Simulation summary

When Ti2V(PO4)3 (R-3c) is calculated with r2SCAN+U, the effective density of states for holes at T = 300 K is 2.4e+20 cm^-3, the energy separation to the next valence band of the same spin is 0.01 eV and the depth of the opposite-spin valence-band top below the VBM is 0.57 eV.
We ran DFT (r2SCAN) on AgBaF4 (C2/c, #15) and found that its effective density of states for holes at T = 300 K is 2.1e+20 cm^-3, its energy separation to the next valence band of the same spin is 0.05 eV and its depth of the opposite-spin valence-band top below the VBM is 0.83 eV.
We ran r2SCAN+rVV10 on Ce2Cs2HfS6 (C2/m, #12) and found that its effective density of states for holes at T = 300 K is 1.1e+21 cm^-3, its energy separation to the next valence band of the same spin is 0.00 eV and its depth of the opposite-spin valence-band top below the VBM is 2.01 eV.
We ran r2SCAN+rVV10 on CeKSSe (R3m, #160) and found that its effective density of states for holes at T = 300 K is 2.5e+21 cm^-3, its energy separation to the next valence band of the same spin is 1.82 eV and its depth of the opposite-spin valence-band top below the VBM is 1.78 eV.
We ran DFT (r2SCAN) on F8H2Na2Rh (C2/m, #12) and found that its effective density of states for holes at T = 300 K is 6.8e+20 cm^-3, its energy separation to the next valence band of the same spin is 0.00 eV and its depth of the opposite-spin valence-band top below the VBM is 0.29 eV.
When Mg30NiTiO32 (P4/mmm) is calculated with r2SCAN+U, the effective density of states for holes at T = 300 K is 2.3e+20 cm^-3, the energy separation to the next valence band of the same spin is 1.21 eV and the depth of the opposite-spin valence-band top below the VBM is 1.02 eV.
When Mn3O14P4Zn (P2_1/c, #14) is calculated with r2SCAN+U, the effective density of states for holes at T = 300 K is 1.8e+21 cm^-3, the energy separation to the next valence band of the same spin is 0.00 eV and the depth of the opposite-spin valence-band top below the VBM is 0.27 eV.
We ran r2SCAN+rVV10 on TlPuSn2Br8 (P2/m) and found that its effective density of states for holes at T = 300 K is 6.6e+20 cm^-3, its energy separation to the next valence band of the same spin is 0.00 eV and its depth of the opposite-spin valence-band top below the VBM is 0.47 eV.
We ran r2SCAN+U on MnTiMoO6 (P42nm) and found that its effective density of states for holes at T = 300 K is 3.5e+20 cm^-3, its energy separation to the next valence band of the same spin is 0.00 eV and its depth of the opposite-spin valence-band top below the VBM is 0.82 eV.
We ran r2SCAN+U on Cl6CoPdRb2 (R-3m, #166) and found that its effective density of states for holes at T = 300 K is 2.5e+20 cm^-3, its energy separation to the next valence band of the same spin is 0.00 eV and its depth of the opposite-spin valence-band top below the VBM is 0.43 eV.
We ran r2SCAN+rVV10 on Ba3GdScS6 (R-3c) and found that its effective density of states for holes at T = 300 K is 8e+19 cm^-3, its energy separation to the next valence band of the same spin is 0.00 eV and its depth of the opposite-spin valence-band top below the VBM is 0.06 eV.
When AmB2F10H (P2_1/m, #11) is calculated with DFT (r2SCAN), the effective density of states for holes at T = 300 K is 8e+20 cm^-3 and the energy separation to the next valence band of the same spin is 0.00 eV.
When CeI2LaO2 (P4mm, #99) is calculated with r2SCAN+rVV10, the effective density of states for holes at T = 300 K is 1.2e+21 cm^-3, the energy separation to the next valence band of the same spin is 2.33 eV and the depth of the opposite-spin valence-band top below the VBM is 2.33 eV.
When Ba2GdO6Ta (C2/m, #12) is calculated with DFT (r2SCAN), the effective density of states for holes at T = 300 K is 6.7e+19 cm^-3, the energy separation to the next valence band of the same spin is 0.00 eV and the depth of the opposite-spin valence-band top below the VBM is 0.17 eV.
When AmCrF6Li (P2_1/c, #14) is calculated with r2SCAN+U, the effective density of states for holes at T = 300 K is 2.1e+21 cm^-3 and the energy separation to the next valence band of the same spin is 0.00 eV.
We ran DFT (r2SCAN) on F9K3Li2Rh (P-3m1, #164) and found that its effective density of states for holes at T = 300 K is 1.2e+21 cm^-3, its energy separation to the next valence band of the same spin is 0.00 eV and its depth of the opposite-spin valence-band top below the VBM is 0.33 eV.
When EuLi3MnN3 (R-3, #148) is calculated with DFT (r2SCAN), the effective density of states for holes at T = 300 K is 1.9e+21 cm^-3, the energy separation to the next valence band of the same spin is 0.03 eV and the depth of the opposite-spin valence-band top below the VBM is 0.93 eV.
We ran r2SCAN+U+rVV10 on Cl6CsLaMn (P312, #149) and found that its effective density of states for holes at T = 300 K is 8.5e+20 cm^-3, its energy separation to the next valence band of the same spin is 0.00 eV and its depth of the opposite-spin valence-band top below the VBM is 1.00 eV.
We ran r2SCAN+rVV10 on Br8K3Na3Sc (R-3m, #166) and found that its effective density of states for holes at T = 300 K is 8.5e+20 cm^-3.
We ran r2SCAN+U+rVV10 on KYVBr6 (P-31c) and found that its effective density of states for holes at T = 300 K is 1.5e+21 cm^-3, its energy separation to the next valence band of the same spin is 0.00 eV and its depth of the opposite-spin valence-band top below the VBM is 1.61 eV.
When SrGaPuO5 (C2/c) is calculated with DFT (r2SCAN), the effective density of states for holes at T = 300 K is 2.1e+20 cm^-3, the energy separation to the next valence band of the same spin is 0.21 eV and the depth of the opposite-spin valence-band top below the VBM is 1.12 eV.
When NaGdMo2O8 (I-4) is calculated with DFT (r2SCAN), the effective density of states for holes at T = 300 K is 2.5e+20 cm^-3, the energy separation to the next valence band of the same spin is 0.00 eV and the depth of the opposite-spin valence-band top below the VBM is 0.03 eV.
When CrO8Rb3 (I-42m, #121) is calculated with DFT (r2SCAN), the effective density of states for holes at T = 300 K is 9.5e+20 cm^-3, the energy separation to the next valence band of the same spin is 0.14 eV and the depth of the opposite-spin valence-band top below the VBM is 0.00 eV.
When Fe3Mn3O16Te2 (P1, #1) is calculated with r2SCAN+U, the effective density of states for holes at T = 300 K is 4.4e+20 cm^-3, the energy separation to the next valence band of the same spin is 0.14 eV and the depth of the opposite-spin valence-band top below the VBM is 0.50 eV.